First-principles data

* Ni<sub>3</sub>InH in P6<sub>3</sub>/mmc, ion: H, by: vacancy: the learned potential PET-MAD (on structures that it relaxed and DFT didn't) E<sub>m</sub> for H vacancy migration (ML potential) 0.30 eV, MLIP migration energy for three-dimensional vacancy-mediated H diffusion 0.90 eV